Computed values

AlO3Sc (P3m1, no. 156) | LDA | calculated band-gap energy 3.54 eV
As6B3Ga2Sc (P3m1, no. 156) | PW91 (remark: doubtful) | density of states within about 0.4 eV of the Fermi energy 0.177 states/eV per atom
Zr2TaNbN4 (P-6m2), +1.5% biaxial strain in the (11-20) plane | PBE | volume 11.6 Å^3/atom
CaHgFe4O8 (R3m) | PET-OMat-S (machine-learned potential) | wavenumber of the lowest-lying optical phonon at the Brillouin zone centre (negative if imaginary) 78.31 1/cm